Computed values

crystal, system, method, remark, shortest Cu-W distance across the interface [Å]
coincidence interface of Cu(111) with W(110), "heterointerface cell of 10:8 surface cells at 5.3°, W lattice strained to fit by -0.3% and -2.3%", r²SCAN, an idealized interface, 2.62